First-principles data

GAM run on tetragonal spinel ZnV2O4, point defect Ru(V), substituted fraction x = 1/8 (remark: doubtful: it includes the strain energy of another functional's geometry) finished: energy of substitution = 3.52 eV
mBEEF run on Hf4CoAg (space group P4/mmm, #123) finished: net magnetic moment μ = 0.18 μ_B/atom
GGA-PBEsol run on MoSi (space group P4/nmm, #129), neutral point defect V(Mo), cell size N_atoms = 32 finished: density of electronic states g(E) within roughly 0.4 eV on either side of the Fermi level = 0.404 states/eV per atom
GGA-PBEsol run on Hf2PdAu3 (space group P4mm, #99), (1 1 0) slab, t_film = 9.9 Å finished: density of electronic states g(E) within roughly 0.2 eV on either side of the Fermi level = 0.516 states/eV per atom
mBEEF run on PtPd3Se8 (space group C2/m), sheet, 2 layers finished: E_vac − E_F = 5.22 eV
r2SCAN meta-GGA run on L12 AuCu3, point defect Ca(Cu), substituted fraction x = 1/24 finished: cell parameter a = 3.780 Å, mean dopant–neighbour distance over the 12 closest atoms = 2.809 Å, volumetric strain based on volume per atom = 3.529 %
r2SCAN50+SOC run on In2AlP2As (space group Cm, #8), neutral point defect In(Al), cell size N_atoms = 36 finished: computed widest DOS gap near the Fermi level E_F = 3.815 eV, computed HOMO-LUMO gap = 3.815 eV
HISS run on Ta2VMoC2 (space group P3m1) finished: density of electronic states g(E) within roughly 0.4 eV on either side of the Fermi level = 0.325 states/eV per atom
MS-B86bl run on NiAl5, (110)-oriented slab, ca. 8 Å thick, outermost aluminum exchanged for titanium (remark: doubtful) finished: E_vac − E_F = 3.99 eV
GGA-PBEsol run on Ta3Nb4Fe (space group P4/mmm, #123), neutral point defect V(Fe), cell size N_atoms = 32 finished: density of electronic states g(E) within roughly 0.4 eV on either side of the Fermi level = 1.132 states/eV per atom, spin polarization near the Fermi level = -0.44 %, largest local magnetic moment (spin contribution) = 1.177 Bohr magnetons
DFT-LDA run on NbIrCo (space group P6_3/mmc, #194) (remark: without LO-TO splitting) finished: maximum zone-center phonon frequency (no LO-TO splitting) = 266 cm-1
DFT-LDA run on InGaTe (space group P3m1, #156), (11-20) slab, t_film = 4.2 Å (remark: doubtful: it includes the strain energy of another functional's geometry) finished: surface formation energy = 0.46 J m⁻²
r2SCAN+rVV10 run on ZrMoTe4 (space group Cm), sheet, 1 layer finished: mean nearest-neighbor separation = 2.782 Å, thickness between the outermost atoms = 3.834 Å, cell parameter a = 3.705 Å, b = 6.431 Å
r2SCAN meta-GGA run on ScZrN2 (space group P4/mmm) finished: computed energy gap = 0.00 eV
vdW-DF2 run on RuIrO4 (space group I4_1md, #109), neutral point defect V(Ru), 24-atom cell, chemical potentials of the pure elements (remark: doubtful: it includes the strain energy of another functional's geometry) finished: defect formation energy = 4.24 eV
WC run on Hf2ZrNi (space group Pnma), (100) surface, 8.8 Å film (remark: doubtful: it includes the strain energy of another functional's geometry) finished: surface formation energy = 2.14 J m⁻²
rVV10 run on Hf2SSe3 (space group P2_1/m, #11), freestanding sheet, number of layers: 1 (remark: doubtful) finished: electron band mass = 0.37 m_0
optB88-vdW run on Ba2As (space group I4/mmm), (100) surface, 12.3 Å film (remark: doubtful: it includes the strain energy of another functional's geometry) finished: surface formation energy = 0.47 J m⁻²
GGA-PBEsol run on SrIr2B2 (space group Fddd, #70), point defect Ga(B), substituted fraction x = 1/12 finished: density of electronic states g(E) within roughly 0.4 eV on either side of the Fermi level = 0.205 states/eV per atom
TM run on YPd3Au4 (space group Immm, #71) (remark: doubtful: it includes the strain energy of another functional's geometry) finished: ΔE_f = -0.43 eV per atom
GGA-PBEsol run on Li2SnS3 (space group Cmc2_1, #36) finished: hole effective mass m_h* harmonically averaged over directions = 0.700 m_0
r2SCAN meta-GGA run on GaAl5Sb6 (space group R3), Sn substituting for Ga, 1 in 4 finished: cell parameter a = 7.565 Å, c = 21.58 Å, mean dopant–neighbour distance over the 4 closest atoms = 2.875 Å, volumetric strain based on volume per atom = 1.216 %
HISS run on MgZr3N4 (space group I4/mmm) finished: computed energy gap = 0.00 eV
r2SCAN meta-GGA run on Fe5Si (space group P-3m1, #164), point defect Sn(Si), substituted fraction x = 1/6 (remark: doubtful: it includes the strain energy of another functional's geometry) finished: energy of substitution = 1.64 eV